Task: estimate the one-shot HSE06 on r²SCAN+rVV10 orbitals and geometries result for a free-standing (111) film of 5 cation layers cut from polar orthorhombic (Pca21) ZrO2 (polar axis c, at -1.5% biaxial strain, with 1 × (OH⁻ added on the positive face and H⁺ added on the negative face) per 44 Å² cell) (remark: not checked against measurements; the bare film is only metastable).
Answer: reaction energy ΔE per +/− charge pair deposited on the surfaces of the adsorbate-free slab, with H₂O as reactant (negative if downhill) -2.037 eV

Task: estimate the LDA on r²SCAN+rVV10 geometries result for an unsupported (101) nanosheet comprising 8 cationic layers of orthorhombic Pca21-Hf₀.₅Zr₀.₅O₂ (polar axis c, Hf and Zr in alternate planes, with 2 × (F⁻ added on the positive face and O replaced by F on the negative face) per 37 Å² cell) (remark: not checked against measurements; includes the effect of the field from its faces' net charge; the bare film is only metastable; it may have no barrier to the lower form; only metastable).
Answer: total-energy change from the pristine slab per charge pair introduced at the surfaces, with HF as reactant and H₂O as product (negative = exothermic) -2.806 eV